Calculated properties

Calculations on a nonpolar o-phase (Pbcn) HfO₂ (010) film with 8 layers of metal ions and vacuum on both sides (bare slab, Miller indices for a 4.9 × 5.7 × 5.2 Å cell) with one-shot HSE06 on r²SCAN+rVV10 orbitals and geometries (remark: not checked against measurements) yield a surface energy σ (mean of both faces) of 1.4 J/m^2, an excess energy over the monoclinic bulk crystal (space group P21/c) of 346.7 meV per cation and a bulk energy of the parent phase with respect to monoclinic P21/c bulk of 65.4 meV per cation.